{"formula": "ordered Mg0.25Zn0.75MoO4", "sg": "C2, no. 5", "xc": "HSE06 hybrid DFT", "alloy formation enthalpy from the P2/c parent compounds ZnMoO4 and MgMoO4 [meV/atom]": -0.173}